* Rh2In3 [P-3m1]: HSE12s mean atomic volume 19.0 A^3/atom
* Hf3IrPdIn3 [P-6], lattice parameters set to Ti3IrPdIn3 values: r²SCAN density of states within about 0.2 eV of the Fermi energy 0.437 states/eV per atom